Computed values

At the HISS level, O_i near the a-HfO2/a-InGa3Zn2O8 interface (3.1 Å into amorphous HfO2 from interface 1, bonded to 1 Hf + 2 O at charge +2 and to 4 Hf at charge -2, EF at the VBM of amorphous InGa3Zn2O8, relative to O2 molecules) (remark: one site in one model; its depth differs with its charge; not checked against measurements) shows a ΔHf (q = +2) of -3.58 eV.
According to HSE06-D3(BJ)//r2SCAN+rVV10, the reaction Zr(CF3COO)* + 3 F* → Zr vacancy + ZrF3(CF3COO)(g) at a top Zr atom (originally bonded to 6 F; already out on the surface, 6.4 Å from its lattice site) on ZrO2(-111) (monoclinic, fluorinated surface, 18.0 F/nm²) (surface: rebuilt, cell area: 1.33 nm²) (remark: not checked against measurements; a state may be metastable; the surface has many rebuilt forms, and lower ones may exist; the surface is metastable, as it has a lower form) has an E_des of the etch product of 3.07 eV.
At the harmonic transition-state theory on RPBE//rev-vdW-DF2 level, the reaction AlH(CH3)2* → AlH(CH3)* + CH3* on Al-terminated γ-TiAl(110) precovered with 3.7 CH3CH(CH3)O per nm² (A = 1.37 nm²) (remark: the layer rearranges into a higher form than its reference, and a lower one may exist; the search may have missed a lower arrangement of the layer; the barrier may be far too high, as the top wasn't joined to the reactant; no saddle, as the path falls straight to the products; further bonds break past the saddle) shows a log10 of the backward rate constant in site⁻¹ s⁻¹ at 300 °C and unit coverages of 0.1.
According to DFT-HSE06, a pair made of a Li interstitial and substitutional Li on the Ga site in monoclinic Ga2O3 (charge 0, spin 1/2, on the Ga site with 4 O at a mean 1.84 Å, about C1 symmetry, nucleus: Ga with 4 O at 1.81 to 1.88 Å, 1.88 Å from the atom with the most spin) (remark: a lower, rearranged state exists) has a ⁶⁹Ga nuclear quadrupole coupling eQV_zz/h of -24.9 MHz, a quadrupolar asymmetry parameter ηQ of 0.74, a N↑ − N↓ in the atom's Voronoi cell of -0.005 electrons, a s-projected spin magnetization within the atom's PAW sphere of -0.005 electrons, a net p-electron spin within the atom's projector augmented-wave sphere of -0.009 electrons and an integrated d spin density inside the atomic PAW sphere of 0.005 electrons.
According to ωB97M-V//ωB97X-D3(BJ), the gas-phase dissociative ionization e⁻ + Pt(CO)3(NMe3) → Pt(CO)2(NMe3)⁺ + CO + 2 e⁻ (remark: not checked against measurements; far from the other functionals) has a thermodynamic energy threshold E_thr at 0 K of 7.71 eV.
According to LAK on r2SCAN geometries, a Ga atom (bonded to 4 O at 1.81 to 1.87 Å) in a-In-Ga-O (cation ratio In:Ga = 2:1) (quenched sample no. 6, free of defects) (remark: such values missed their lab check; a learned potential made the glass) has a ⁷¹Ga quadrupolar coupling constant C_Q of 15.1 MHz.
According to LAK on r2SCAN geometries, an In atom (neighbours O at 2.08, 2.12, 2.15, 2.20 and 2.43 Å; nearest metal Ga at 3.12 Å; 2.33 Å from the defect) at an O vacancy with one H 2.6 Å away (charge 0; as H on metal; the missing O was bonded to 2 In and 1 Ga; the metals nearest to the vacant site are Ga at 1.9 Å, In at 2.3 Å, In at 2.3 Å, Ga at 3.0 Å and In at 3.4 Å) in amorphous In-Ga oxide (In:Ga = 3:1) (remark: not checked against measurements; a learned potential made the glass; the isotropic part lacks core polarization; this form is never the stable one in HSE06) has a ¹¹⁵In hyperfine tensor average (Axx + Ayy + Azz)/3 of 138 MHz, a ¹¹⁵In hyperfine interaction along the principal axis of weakest coupling of 129 MHz, a ¹¹⁵In hyperfine interaction along the principal axis of second-strongest coupling of 130 MHz and a ¹¹⁵In A-tensor principal value (largest by absolute value) of 157 MHz.
According to TASK on r2SCAN geometries, diamond-structure Ge (Fd-3m) in which Cd replaces 0.781% of the atoms (N_Cd = 3.4×10²⁰ cm⁻³) (neutral dopants in a periodic supercell, undoped r2SCAN lattice parameters, without SOC, CBM taken at L) (remark: not checked against measurements) has an εv − εF for the undoped host with a jellium background at matched hole concentration of 0.360 eV.
According to r2SCAN+rVV10, the reaction AlMe3 → AlMe2* + Me* (dissociative adsorption) on bare β-Si3N4(0001) (simulation cell of area 1.50 nm²) has a pre-reaction HOMO level of the slab relative to E_vac of -6.21 eV and a slab LUMO energy relative to vacuum before the reaction step of -3.34 eV.
According to DD-PBE0 on HSE06 geometries, Ga on Si's site next to interstitial Mn in diamond cubic Si (Fd-3m) (charge +1, spin 5/2, about C3v symmetry, nucleus: Si with 4 Si at 2.35 to 2.36 Å, 4.48 Å from the atom with the most spin, mean of 6 alike) has a N↑ − N↓ in the atom's Voronoi cell of 0.010 electrons.
According to rev-vdW-DF2, N2H4 adsorbed on Ru(0001) precovered with 2,4-dimethylpentadienyl at 1.3 per nm² (1.59 nm² cell, dmpd: 2,4-dimethylpentadienyl) (remark: this method missed its lab check on clean surfaces; the clean surface's cell may differ in width) has a change in E_ads with respect to the pristine surface (positive = less strongly bound) of 0.33 eV.
According to HSE06 on r2SCAN+rVV10 geometries, vacancy-compensated Mg-doped Pca2₁ Hf0.5Zr0.5O2, Mg on 6.25% of cation sites and vacancies on 3.12% of O sites ((001) film under +2% biaxial strain, one quasirandom Hf15Zr15Mg2O62 supercell, lowest of the unconstrained polarization-reversal paths found, 32 f.u. reversed) has a calculated VBM–CBM gap (at the transition state) of 5.70 eV.